Simulation summary

Formula, Symmetry, System, Theory, Median mean free path of heat carriers [nm], Median velocity of the phonons responsible for heat conduction [km s⁻¹], Median relaxation time of heat-carrying phonons [ps]
magnesium metasilicate post-perovskite, "Cmcm, orthorhombic", T = 300 K, r2SCAN meta-GGA, 11, 5.4, 2.1
PtSi3As2, "P1, triclinic", T = 300 K, r2SCAN meta-GGA, 230, 2.9, 69
GaOF, "P4_12_12, tetragonal", T = 600 K, r2SCAN meta-GGA, 13, 2.9, 3.7
dinickel silicide, "Pnma, orthorhombic", T = 300 K, r2SCAN meta-GGA, 12, 2.8, 3.8
MnPS3, C2/m, at 600 K, r²SCAN+rVV10, 24, 3.2, 7.8
MnP-type palladium monosilicide, -, T = 300 K, r2SCAN meta-GGA, 37, 2.7, 13
InPSeS3, "P1, triclinic", T = 600 K, r²SCAN+rVV10, 23, 2.1, 10
ordered Ba0.5Sr1.5Si, "Pmc2_1, orthorhombic", T = 300 K, r2SCAN meta-GGA, 16, 1.8, 8.4
TiGeO4, "Cmmm, orthorhombic", T = 300 K, r2SCAN meta-GGA, 23, 4.6, 4.7
barium gadolinium telluride (BaGd2Te4), "Pnma, orthorhombic", T = 600 K, r²SCAN+rVV10, 12, 1.5, 7.1
potassium lithium manganese oxide (KLiMnO2), "C2/m, monoclinic", T = 300 K, r²SCAN+U, 7.7, 2.6, 2.8
sodium phosphide (NaP2), "C2/m, monoclinic", T = 300 K, r2SCAN meta-GGA, 7.5, 2.6, 2.6